## CaCrF5 (C2/m), Ni substituting for Cr (site 1 of 2), 1 in 4
DFT-r2SCAN results
remark: doubtful
net spin magnetic moment per cell: 0.269 μB
maximum local spin moment: 2.730 μB

## Sn3Sc5 (P6_3/mcm), Ga_Sn defect, 1 of 12 replaced
DFT (LDA) results
remark: doubtful: it includes the strain energy of another functional's geometry
substitutional energy: 0.46 eV

## W2CoRuCu3Ni (C2/m)
DFT-r2SCAN results
formation energy from the elements: 0.31 eV/atom

## Co3N (P6_322), Fe_Co defect, 1 of 18 replaced
DFT-PBEsol results
density of states N(E) averaged over approximately EF ± 0.4 eV: 1.223 states/eV per atom
spin polarization P close to the Fermi level: -42.12 %
net spin magnetic moment per cell: 15.8 μB
maximum local spin moment: 1.893 μB

## AlMgNa2F7 weberite, Cl_F defect (next to 1 Al), 1 of 28 replaced
SevenNet-0 (machine-learned potential) results
substitutional energy: 2.38 eV

## Ta4Ru5Zn (P4/mmm), (110) surface, 6.7 Å film
DFT-HSE06 results
E_vac − EF: 4.78 eV

## Nb8Ti2Ge3Si3 (P1), Ge_Nb^× defect (site 2 of 4), cell size N_atoms = 32
DFT-PBEsol results
density of states N(E) averaged over approximately EF ± 0.4 eV: 0.638 states/eV per atom

## La5P4Sb(100) (C2/m), t_film = 12.4 Å
DFT-PBEsol results
E_vac − EF: 2.80 eV

## Cr2MoNbC2(110) (P4mm), t_film = 6.5 Å
DFT-PBEsol results
E_vac − EF: 4.53 eV

## Pt2SnTiSe8 (P-1), Sb_Se defect (site 4 of 4), 1 of 16 replaced
r²SCAN+rVV10 results
substitutional energy: 1.54 eV

## Nb4TaSe2S2 (C2/m), S_i^× defect, cell size N_atoms = 27
DFT (LDA) results
density of states N(E) averaged over approximately EF ± 0.4 eV: 0.514 states/eV per atom

## ZrY2Sb3 (I4/mmm), Pb_Sb defect (next to 2 Y and 4 Zr), 1 of 15 replaced
DFT-r2SCAN results
substitutional energy: 0.90 eV

## GaSrF5 (C2/c)
DD-RSH-CAM results
calculated maximum gap around the Fermi energy: 13.16 eV
calculated HOMO-LUMO gap: 13.16 eV

## LiSH (Ama2)
DFT-HSE06 results
calculated band-gap energy: 4.75 eV

## RhCoP (P4/nmm), (100) surface, 8.8 Å film
DFT-r2SCAN results
average distance from each atom to its closest neighbor: 2.211 Å
z_max − z_min of the slab's atomic positions: 7.010 Å
closest atom–atom distance: 2.165 Å

## PtHf4Se6Te4 (P3m1), V_Se^× defect (site 2 of 6), cell size N_atoms = 45
rev-vdW-DF2 results
density of states N(E) averaged over approximately EF ± 0.4 eV: 0.290 states/eV per atom

## Nb3Si2 (P4/mbm), Zr_Nb defect (6-fold site), 1 of 18 replaced
DFT-r2SCAN results
unit cell dimension a: 6.744 Å
lattice constant c: 3.523 Å
mean dopant–neighbour distance over the 6 closest atoms: 2.698 Å
change in average atomic volume: 0.872 %

## Sn6AuNi (C2/m), As_Sn defect (site 3 of 4), 1 of 24 replaced
OFR2 results
remark: doubtful: it includes the strain energy of another functional's geometry
substitutional energy: -0.09 eV

## Ti4SiC2Sb (P-6m2)
BEEF-vdW results
density of states N(E) averaged over approximately EF ± 0.4 eV: 0.550 states/eV per atom

## AlZn2AgSe4 (I-42m)
DFT-PBEsol results
calculated maximum gap around the Fermi energy: 1.046 eV
calculated HOMO-LUMO gap: 1.046 eV

## CrSCl (P3m1), atomically thin sheet, 3-layer
DFT (LDA) results
maximum local spin moment: 2.713 μB
spin-orbit-induced magnetic anisotropy energy (positive for an easy axis): 0.025 meV atom⁻¹
MCA energy per film area (positive: easy axis, negative: easy plane): 0.381 mJ/m²
orbital part of the moment on the most strongly magnetic element: -0.014 μB

## CuNiYSi2(100) (I-4m2), t_film = 5.9 Å
DFT-HSE06 results
remark: doubtful: it includes the strain energy of another functional's geometry
surface energy γ: 1.90 J m⁻²

## Bi3SbTe2(010) (C2/c), t_film = 20.9 Å
DFT-PBEsol results
surface energy γ: 0.34 J m⁻²

## VTaSi (Pnma), Al_Si defect, 1 of 8 replaced
HISS results
density of states N(E) averaged over approximately EF ± 0.4 eV: 0.262 states/eV per atom

## Hf3TiS4Se4, Y substituting for Hf (site 2 of 3) in a sheet, 1 in 9
DFT-HSE06 results
calculated maximum gap around the Fermi energy: 1.077 eV
calculated HOMO-LUMO gap: 0.000 eV

## Fe3Al2B2 (Cmmm), (110) surface, 5.7 Å film
DFT-PBEsol results
calculated band-gap energy: 0.00 eV

## Ga2SbS4(100) (I4/m), t_film = 3.6 Å
DFT-r2SCAN results
density of states N(E) averaged over approximately EF ± 0.2 eV: 0.720 states/eV per atom

## HgCd3Mg2Te6 (P-4m2), Bi_Mg defect, 1 of 8 replaced
DFT-PBEsol results
remark: doubtful
substitutional energy: 2.57 eV

## MoNb2ZrN4(11-20) (P3m1), t_film = 4.5 Å
DFT-PBEsol results
surface energy γ: 2.40 J m⁻²

## In3Sc5N8 (P4mm)
MACE-MPA-0+D3(BJ) (machine-learned potential) results
bulk modulus B0: 192 GPa

## LuYGe2O7 (C2)
DFT-PBEsol results
unit cell dimension a: 6.908 Å
lattice parameter b: 9.039 Å
lattice constant c: 4.944 Å

## Ta5Zr3C8 (Cm), V_C^× defect (site 6 of 8), cell size N_atoms = 48
DFT-r2SCAN results
mean radial displacement of the defect's first coordination shell (positive outward): 0.115 Å
maximum host-atom displacement: 0.157 Å